Calculated properties

Compound; Space group; Case; Method; Result
Sr5Se4Te; I4/m; (100) surface, 9.9 Å film; r2SCAN; surface formation energy 0.55 J m-2
Mn2FeInN; P4/mmm, no. 123; neutral Mn vacancy defect, 30-atom cell; HSE03; "total magnetic moment per cell 56.77 μB; maximum local spin moment 3.659 μB"
Mg2SnO4; Pbam, no. 55; -; HSE06+BSE; refractive index at λ = 589 nm from the Bethe–Salpeter equation 1.867
RhPd3; Pm-3m; -; PBEsol; mean density of states in a window of roughly ±0.4 eV centred on EF 1.651 states/eV per atom
ScAgSe2; P2_12_12_1, no. 19; -; r2SCAN; atomic volume 22.3 Å³ per atom
BaMg2PtAu; I4mm; neutral Pt-on-Au antisite, 25-atom cell; rev-vdW-DF2; mean density of states in a window of roughly ±0.4 eV centred on EF 0.401 states/eV per atom
(100)-oriented CeTeCl surface; P4/nmm, no. 129; 4.4 Å film; PBEsol; net spin moment 0.33 μB per atom
TiNiSi; P-62m, no. 189; Ge atom occupying a Si lattice site (next to 3 Ni and 6 Ti), 1 in 9; PET-OMat-S (machine-learned potential); substitution energy E_sub 0.46 eV